We ran DFT-PBEsol on zinc-blende BP (F-43m) (+4.5% shear strain between [001] and [110]) and found that its E(ε) − E(0) is 13.73 meV per atom and its shear component of the stress tensor is 8.464 GPa.

When AuAg2 (C2/m) is calculated with SOGGA, the volume per atom is 16.4 Å³ per atom.

We ran rSCAN on Mg3CdTe2S2 (Cmm2) and found that its E_form is -1.15 eV/atom.

When BeSTe₂Zn₂ (#44) is calculated with DFT-HSE06, the computed band gap E_g is 2.16 eV.